When Y2PtSe [#63] is calculated with optB86b-vdW, the calculated band-gap energy is 0.00 eV.

We ran PBEsol on LaSnO [#129] and found that its calculated band-gap energy is 0.00 eV.

We ran r2SCAN on HoNiGe3 [Cmmm] (remark: 4f levels left out) and found that its calculated band-gap energy is 0.00 eV.

We ran r2SCAN on Pm15LuSe8O48 [#1] (remark: 4f levels left out) and found that its calculated band-gap energy is 3.51 eV.